Calculated properties

Calculations on Zr$_2$Pt$_{12}$CuAg [I4/mmm, tetragonal] with r²SCAN yield a V/N of 16 A^3/atom.
With r²SCAN, we obtain for neutral antisite Al on the La sublattice (Al$_\text{La}$) in La$_2$Pd$_4$AuAl$_3$ [P$\bar{4}$m2, tetragonal] (cell size N$_{atoms}$ = 40) a mean density of states in a window of roughly ±0.4 eV centred on E$_F$ of 0.541 states/eV per atom.
With HSE, we obtain for a two-dimensional structure of GeBiTe$_3$ [P2$_1$/m, monoclinic] (layer number N = 1) a calculated band gap of 0.0 eV.
Calculations on the (101) surface of Ir3Co4 [I4/mmm] (7.9 Å film) with r²SCAN yield a magnetic moment of 1.4 Bohr magnetons per atom.
Calculations on neutral antisite Mg on the Ge sublattice (Mg$_\text{Ge}$) in BaMg$_4$GeSi$_2$ [P4/mmm, tetragonal] (cell size N$_{atoms}$ = 32) with r²SCAN yield an average outward displacement of the defect's nearest neighbors of 0.060 angstrom and a max. displacement of host atoms of 0.082 angstrom.
Calculations on CoAg [P3m1, trigonal] with r²SCAN yield a mean density of states in a window of roughly ±0.2 eV centred on E$_F$ of 0.565 states/eV per atom, an average v$_F$ of 4.848 10⁵ m/s, a spin polarization near E$_F$ of -52.90 % and a maximum local spin moment of 2.016 Bohr magnetons.
With GGA-PBEsol, we obtain for O-site P (next to 1 Mo, 1 Ti and 1 V) in V2TiMoO8 [Immm, no. 71] (1 in 24) a mean density of states in a window of roughly ±0.4 eV centred on E$_F$ of 0.458 states/eV per atom, a spin polarization near E$_F$ of 46.40 %, a net spin magnetisation per cell of 8.79 Bohr magnetons and a maximum local spin moment of 1.260 Bohr magnetons.
Calculations on Y$_8$Zn$_2$In(110) surface [C2/m, monoclinic] (film 9.6 angstroms in thickness) with GGA-PBEsol yield a mean density of states in a window of roughly ±0.2 eV centred on E$_F$ of 1.291 states/eV per atom.